Simulation summary

With optB88-vdW, we obtain for the Al2Nb3ZrC2(11-20) surface [P3m1, no. 156] (d_slab = 4.7 Å) a workfunction of 3.4 eV. Calculations on the BiAlS2(001) surface [P2/c, no. 13] (d_slab = 11.8 Å) with GGA-PBEsol (remark: doubtful) yield a workfunction of 4.4 eV. Calculations on the Pd6Ca2Ge3(10-10) surface [P-62m, no. 189] (d_slab = 12.6 Å) with r²SCAN yield a workfunction of 3.6 eV. Calculations on the (0001) surface of CsMo3S3 [P63/m] (6.6 Å film) with r²SCAN+rVV10 yield a workfunction of 4.0 eV. With HSE06, we obtain for a (100) film of TiWCu (about 8 Å thick (on the ordered crystal's own axes)) a workfunction of 3.8 eV. Calculations on the IrLaSbO(100) surface [P4/nmm, no. 129] (d_slab = 8.4 Å) with HSE06 yield a workfunction of 3.6 eV. Calculations on the Cu2NiPd(10-10) surface [R-3m, no. 166] (d_slab = 5.2 Å) with GGA-PBEsol yield a workfunction of 4.9 eV. Calculations on a substitutional W impurity at the Mn site in a sheet of Mn2MgO8 (substituted fraction x = 1/6) with GGA-PBEsol (remark: doubtful: the run may have ended in a false, metastable or unconverged electronic or spin state) yield a workfunction of 8.5 eV. Calculations on the B20 GaPd(001) surface (d_slab = 12.2 Å) with r²SCAN+D3(BJ)-ATM yield a workfunction of 4.5 eV. Calculations on the SnAu(001) surface [Pnma, no. 62] (d_slab = 11.1 Å) with HSE06 yield a workfunction of 4.2 eV. Calculations on the Pd2B(001) surface [Pnnm, no. 58] (d_slab = 7.8 Å) with r²SCAN+SOC yield a workfunction of 5.0 eV. Calculations on the PdSr2Ba(001) surface [Cmcm, no. 63] (d_slab = 5.2 Å) with HSE12s yield a workfunction of 2.4 eV.